[MACE-MPA-0 (machine-learned potential)] In3Ga2N5 [R-3m]: compression modulus = 180 GPa
[PBE] MoRu3 [Pm-3m]: compression modulus = 303 GPa
[r2SCAN] FeCo3S8 [R-3]: mean density of states in a window of roughly ±0.4 eV centred on E_F = 0.336 states/eV per atom, degree of spin polarisation around E_F = 87.87 %, max. atomic spin moment m_s = 0.912 μB
[PBE] Pt3Zn3AlSn [Amm2]: mean density of states in a window of roughly ±0.2 eV centred on E_F = 0.305 states/eV per atom